an isolated system of one neutral potassium atom and one neutral bromine atom (lowest electronic state found, classical scattering by the repulsive part of the potential, by centre-of-mass energy) was studied in scalar-relativistic MP2 (remark: not checked against measurements), where its momentum-transfer cross section (at 100 eV) equals 4.24 Å², its momentum-transfer cross section (at 300 eV) equals 2.45 Å² and its momentum-transfer cross section (at 1000 eV) equals 1.17 Å². an isolated pair of neutral Na and I atoms (lowest electronic state found, classical scattering by the repulsive part of the potential, by centre-of-mass energy) was studied in scalar-relativistic ωB97M-V (remark: not checked against measurements), where its momentum-transfer cross section (at 100 eV) equals 3.73 Å², its momentum-transfer cross section (at 300 eV) equals 2.23 Å², its momentum-transfer cross section (at 1000 eV) equals 1.11 Å² and its momentum-transfer cross section (at 3000 eV) equals 0.521 Å². Within scalar-relativistic MP2, an isolated system of one neutral strontium atom and one neutral silver atom (lowest electronic state found, classical scattering by the repulsive part of the potential, by centre-of-mass energy) (remark: not checked against measurements) is found to have a momentum-transfer cross section (at 100 eV) of 4.82 Å², a momentum-transfer cross section (at 300 eV) of 3.09 Å², a momentum-transfer cross section (at 1000 eV) of 1.77 Å² and a momentum-transfer cross section (at 3000 eV) of 0.928 Å². an isolated system of one neutral indium atom and one neutral mercury atom (lowest electronic state found, classical scattering by the repulsive part of the potential, by centre-of-mass energy) was studied in scalar-relativistic Hartree-Fock (remark: not checked against measurements), where its momentum-transfer cross section (at 100 eV) equals 5.90 Å², its momentum-transfer cross section (at 300 eV) equals 3.88 Å², its momentum-transfer cross section (at 1000 eV) equals 2.22 Å² and its momentum-transfer cross section (at 3000 eV) equals 1.24 Å². an isolated system of one neutral scandium atom and one neutral technetium atom (lowest electronic state found, classical scattering by the repulsive part of the potential, by centre-of-mass energy) was studied in scalar-relativistic CCSD(T) (remark: not checked against measurements; less sure, as one determinant describes the pair poorly), where its momentum-transfer cross section (at 100 eV) equals 3.68 Å², its momentum-transfer cross section (at 300 eV) equals 2.38 Å² and its momentum-transfer cross section (at 1000 eV) equals 1.32 Å². an isolated system of one neutral rubidium atom and one neutral iridium atom (lowest electronic state found, classical scattering by the repulsive part of the potential, by centre-of-mass energy) was studied in scalar-relativistic LDA (remark: not checked against measurements), where its momentum-transfer cross section (at 100 eV) equals 4.86 Å², its momentum-transfer cross section (at 300 eV) equals 3.24 Å², its momentum-transfer cross section (at 1000 eV) equals 1.88 Å² and its momentum-transfer cross section (at 3000 eV) equals 1.04 Å². an isolated system of one neutral hydrogen atom and one neutral iridium atom (lowest electronic state found, classical scattering by the repulsive part of the potential, by centre-of-mass energy) was studied in scalar-relativistic PBE0 (remark: not checked against measurements), where its momentum-transfer cross section (at 100 eV) equals 1.17 Å², its momentum-transfer cross section (at 300 eV) equals 0.591 Å², its momentum-transfer cross section (at 1000 eV) equals 0.231 Å² and its momentum-transfer cross section (at 3000 eV) equals 0.0854 Å². an isolated pair of neutral Ge and Pd atoms (lowest electronic state found, classical scattering by the repulsive part of the potential, by centre-of-mass energy) was studied in scalar-relativistic MP2 (remark: not checked against measurements), where its momentum-transfer cross section (at 100 eV) equals 4.34 Å² and its momentum-transfer cross section (at 300 eV) equals 2.83 Å². Within scalar-relativistic r2SCAN, an isolated system of one neutral manganese atom and one neutral cesium atom (lowest electronic state found, classical scattering by the repulsive part of the potential, by centre-of-mass energy) (remark: not checked against measurements) is found to have a momentum-transfer cross section (at 100 eV) of 4.51 Å², a momentum-transfer cross section (at 300 eV) of 2.80 Å², a momentum-transfer cross section (at 1000 eV) of 1.51 Å² and a momentum-transfer cross section (at 3000 eV) of 0.792 Å². Within scalar-relativistic PBE0, an isolated system of one neutral sodium atom and one neutral gold atom (lowest electronic state found, classical scattering by the repulsive part of the potential, by centre-of-mass energy) (remark: not checked against measurements) is found to have a momentum-transfer cross section (at 100 eV) of 3.79 Å², a momentum-transfer cross section (at 300 eV) of 2.27 Å², a momentum-transfer cross section (at 1000 eV) of 1.17 Å² and a momentum-transfer cross section (at 3000 eV) of 0.584 Å². an isolated system of one neutral boron atom and one neutral xenon atom (lowest electronic state found, classical scattering by the repulsive part of the potential, by centre-of-mass energy) was studied in scalar-relativistic Hartree-Fock (remark: not checked against measurements), where its momentum-transfer cross section (at 100 eV) equals 3.15 Å², its momentum-transfer cross section (at 300 eV) equals 1.66 Å², its momentum-transfer cross section (at 1000 eV) equals 0.742 Å² and its momentum-transfer cross section (at 3000 eV) equals 0.307 Å². Within scalar-relativistic MP2, an isolated system of one neutral palladium atom and one neutral tantalum atom (lowest electronic state found, classical scattering by the repulsive part of the potential, by centre-of-mass energy) (remark: not checked against measurements; less sure, as one determinant describes the pair poorly) is found to have a momentum-transfer cross section (at 100 eV) of 4.81 Å², a momentum-transfer cross section (at 300 eV) of 3.25 Å², a momentum-transfer cross section (at 1000 eV) of 1.95 Å² and a momentum-transfer cross section (at 3000 eV) of 1.11 Å². an isolated system of one neutral gold atom and one neutral thallium atom (lowest electronic state found, classical scattering by the repulsive part of the potential, by centre-of-mass energy) was studied in scalar-relativistic Hartree-Fock (remark: not checked against measurements), where its momentum-transfer cross section (at 100 eV) equals 6.27 Å², its momentum-transfer cross section (at 300 eV) equals 4.14 Å², its momentum-transfer cross section (at 1000 eV) equals 2.42 Å² and its momentum-transfer cross section (at 3000 eV) equals 1.40 Å². Within scalar-relativistic ωB97M-V, an isolated pair of neutral Si and Ar atoms (lowest electronic state found, classical scattering by the repulsive part of the potential, by centre-of-mass energy) (remark: not checked against measurements) is found to have a momentum-transfer cross section (at 100 eV) of 3.36 Å², a momentum-transfer cross section (at 300 eV) of 1.77 Å², a momentum-transfer cross section (at 1000 eV) of 0.766 Å² and a momentum-transfer cross section (at 3000 eV) of 0.323 Å². Within scalar-relativistic r2SCAN, an isolated system of one neutral magnesium atom and one neutral phosphorus atom (lowest electronic state found, classical scattering by the repulsive part of the potential, by centre-of-mass energy) (remark: not checked against measurements) is found to have a momentum-transfer cross section (at 100 eV) of 2.60 Å², a momentum-transfer cross section (at 300 eV) of 1.40 Å², a momentum-transfer cross section (at 1000 eV) of 0.637 Å² and a momentum-transfer cross section (at 3000 eV) of 0.250 Å². Within scalar-relativistic ωB97M-V, an isolated system of one neutral zirconium atom and one neutral indium atom (lowest electronic state found, classical scattering by the repulsive part of the potential, by centre-of-mass energy) (remark: not checked against measurements) is found to have a momentum-transfer cross section (at 100 eV) of 5.25 Å², a momentum-transfer cross section (at 300 eV) of 3.26 Å², a momentum-transfer cross section (at 1000 eV) of 1.83 Å² and a momentum-transfer cross section (at 3000 eV) of 0.982 Å². an isolated system of one neutral magnesium atom and one neutral tungsten atom (lowest electronic state found, classical scattering by the repulsive part of the potential, by centre-of-mass energy) was studied in scalar-relativistic MP2 (remark: not checked against measurements), where its momentum-transfer cross section (at 100 eV) equals 3.83 Å². an isolated system of one neutral potassium atom and one neutral tellurium atom (lowest electronic state found, classical scattering by the repulsive part of the potential, by centre-of-mass energy) was studied in scalar-relativistic CCSD(T) (remark: not checked against measurements), where its momentum-transfer cross section (at 100 eV) equals 4.94 Å², its momentum-transfer cross section (at 300 eV) equals 2.90 Å², its momentum-transfer cross section (at 1000 eV) equals 1.45 Å² and its momentum-transfer cross section (at 3000 eV) equals 0.708 Å². an isolated system of one neutral krypton atom and one neutral iridium atom (lowest electronic state found, classical scattering by the repulsive part of the potential, by centre-of-mass energy) was studied in scalar-relativistic ωB97M-V (remark: not checked against measurements), where its momentum-transfer cross section (at 100 eV) equals 4.97 Å², its momentum-transfer cross section (at 300 eV) equals 3.25 Å², its momentum-transfer cross section (at 1000 eV) equals 1.86 Å² and its momentum-transfer cross section (at 3000 eV) equals 1.02 Å². an isolated system of one neutral strontium atom and one neutral bismuth atom (lowest electronic state found, classical scattering by the repulsive part of the potential, by centre-of-mass energy) was studied in scalar-relativistic r2SCAN (remark: not checked against measurements), where its momentum-transfer cross section (at 100 eV) equals 5.98 Å², its momentum-transfer cross section (at 300 eV) equals 3.71 Å², its momentum-transfer cross section (at 1000 eV) equals 2.07 Å² and its momentum-transfer cross section (at 3000 eV) equals 1.13 Å². an isolated system of one neutral iron atom and one neutral gallium atom (lowest electronic state found, classical scattering by the repulsive part of the potential, by centre-of-mass energy) was studied in scalar-relativistic CCSD(T) (remark: not checked against measurements; a point of its curve is missing; less sure, as one determinant describes the pair poorly), where its momentum-transfer cross section (at 100 eV) equals 3.57 Å² and its momentum-transfer cross section (at 300 eV) equals 2.20 Å². Within scalar-relativistic Hartree-Fock, an isolated pair of neutral Ar atoms (lowest electronic state found, classical scattering by the repulsive part of the potential, by centre-of-mass energy) (remark: the same calculation in r2SCAN missed its lab check on noble gases' repulsion below 80 eV) is found to have a momentum-transfer cross section (at 100 eV) of 3.84 Å², a momentum-transfer cross section (at 300 eV) of 2.09 Å², a momentum-transfer cross section (at 1000 eV) of 0.900 Å² and a momentum-transfer cross section (at 3000 eV) of 0.385 Å². an isolated system of one neutral chromium atom and one neutral zinc atom (lowest electronic state found, classical scattering by the repulsive part of the potential, by centre-of-mass energy) was studied in scalar-relativistic LDA (remark: not checked against measurements), where its momentum-transfer cross section (at 100 eV) equals 3.44 Å², its momentum-transfer cross section (at 300 eV) equals 2.06 Å², its momentum-transfer cross section (at 1000 eV) equals 1.07 Å² and its momentum-transfer cross section (at 3000 eV) equals 0.561 Å². Within scalar-relativistic LDA, an isolated system of one neutral helium atom and one neutral lead atom (lowest electronic state found, classical scattering by the repulsive part of the potential, by centre-of-mass energy) (remark: not checked against measurements) is found to have a momentum-transfer cross section (at 100 eV) of 1.95 Å², a momentum-transfer cross section (at 300 eV) of 1.00 Å², a momentum-transfer cross section (at 1000 eV) of 0.428 Å² and a momentum-transfer cross section (at 3000 eV) of 0.170 Å². an isolated system of one neutral rhodium atom and one neutral palladium atom (lowest electronic state found, classical scattering by the repulsive part of the potential, by centre-of-mass energy) was studied in scalar-relativistic ωB97M-V (remark: not checked against measurements), where its momentum-transfer cross section (at 100 eV) equals 4.76 Å², its momentum-transfer cross section (at 300 eV) equals 3.10 Å², its momentum-transfer cross section (at 1000 eV) equals 1.82 Å² and its momentum-transfer cross section (at 3000 eV) equals 1.00 Å². Within scalar-relativistic ωB97M-V, an isolated system of one neutral phosphorus atom and one neutral rubidium atom (lowest electronic state found, classical scattering by the repulsive part of the potential, by centre-of-mass energy) (remark: not checked against measurements) is found to have a momentum-transfer cross section (at 100 eV) of 4.01 Å², a momentum-transfer cross section (at 300 eV) of 2.31 Å², a momentum-transfer cross section (at 1000 eV) of 1.09 Å² and a momentum-transfer cross section (at 3000 eV) of 0.513 Å². Within scalar-relativistic ωB97M-V, an isolated system of one neutral calcium atom and one neutral iodine atom (lowest electronic state found, classical scattering by the repulsive part of the potential, by centre-of-mass energy) (remark: not checked against measurements) is found to have a momentum-transfer cross section (at 100 eV) of 5.14 Å², a momentum-transfer cross section (at 300 eV) of 2.99 Å², a momentum-transfer cross section (at 1000 eV) of 1.47 Å² and a momentum-transfer cross section (at 3000 eV) of 0.729 Å². Within scalar-relativistic MP2, an isolated system of one neutral carbon atom and one neutral cesium atom (lowest electronic state found, classical scattering by the repulsive part of the potential, by centre-of-mass energy) (remark: not checked against measurements) is found to have a momentum-transfer cross section (at 100 eV) of 3.15 Å², a momentum-transfer cross section (at 300 eV) of 1.76 Å², a momentum-transfer cross section (at 1000 eV) of 0.815 Å² and a momentum-transfer cross section (at 3000 eV) of 0.351 Å². Within scalar-relativistic MP2, an isolated system of one neutral vanadium atom and one neutral ruthenium atom (lowest electronic state found, classical scattering by the repulsive part of the potential, by centre-of-mass energy) (remark: not checked against measurements; less sure, as one determinant describes the pair poorly; far from CCSD(T), as second order isn't enough) is found to have a momentum-transfer cross section (at 100 eV) of 3.50 Å², a momentum-transfer cross section (at 300 eV) of 2.33 Å², a momentum-transfer cross section (at 1000 eV) of 1.35 Å² and a momentum-transfer cross section (at 3000 eV) of 0.698 Å². Within scalar-relativistic Hartree-Fock, an isolated system of one neutral strontium atom and one neutral antimony atom (lowest electronic state found, classical scattering by the repulsive part of the potential, by centre-of-mass energy) (remark: not checked against measurements) is found to have a momentum-transfer cross section (at 100 eV) of 5.67 Å², a momentum-transfer cross section (at 300 eV) of 3.42 Å², a momentum-transfer cross section (at 1000 eV) of 1.86 Å² and a momentum-transfer cross section (at 3000 eV) of 0.981 Å². Within scalar-relativistic CCSD(T), an isolated system of one neutral zirconium atom and one neutral bismuth atom (lowest electronic state found, classical scattering by the repulsive part of the potential, by centre-of-mass energy) (remark: not checked against measurements; less sure, as one determinant describes the pair poorly) is found to have a momentum-transfer cross section (at 100 eV) of 5.95 Å², a momentum-transfer cross section (at 300 eV) of 3.74 Å², a momentum-transfer cross section (at 1000 eV) of 2.10 Å² and a momentum-transfer cross section (at 3000 eV) of 1.16 Å². Within scalar-relativistic PBE0, an isolated pair of neutral Fe and I atoms (lowest electronic state found, classical scattering by the repulsive part of the potential, by centre-of-mass energy) (remark: not checked against measurements) is found to have a momentum-transfer cross section (at 100 eV) of 4.49 Å², a momentum-transfer cross section (at 300 eV) of 2.82 Å², a momentum-transfer cross section (at 1000 eV) of 1.51 Å² and a momentum-transfer cross section (at 3000 eV) of 0.795 Å².